OH-terminated α-cristobalite SiO₂(101) with 4.9 single Si-OH groups per nm², band of the Si-O stretch of OH bonded to Si and Ta (mixed with the Si-O stretch of OH bonded to Si; one mode per cell) at the reacting site before the step Ta-O-H* + HfCl4 → Ta-O-HfCl3* + HCl (earlier: TaCl5 binds at O-H and loses Cl as HCl, then H2O replaces the grafted group's Cl with OH, releasing HCl (four times)), simulation cell of 1.6 nm² by rev-vdW-DF2 (remark: such values missed their lab check in r2SCAN+rVV10) -> harmonic wavenumber 862 cm-1